{"compound": "Σ5 (310)[001] symmetric tilt grain boundary of Cu3Au-type Al3Sc with substitutional Sc on Al sites", "system": "solute concentration per unit boundary area: 0.95 nm⁻²", "method": "r2SCAN", "remark": "not checked against measurements", "segregation energy relative to the equivalent site in bulk Al3Sc (negative if bound), most stable site [eV]": -1.28}